Calculated properties

With LAK on r2SCAN geometries, we obtain for an O atom (bonded to 1 In, 1 Ga and 1 Zn at 1.81 to 2.04 Å) in amorphous InGaZnO4 (cooled at 3 K/ps) (defect-free, quenched sample 2) (remark: such values missed their lab check; a learned potential made the glass) a quadrupole coupling C_Q of ¹⁷O of 5.58 MHz.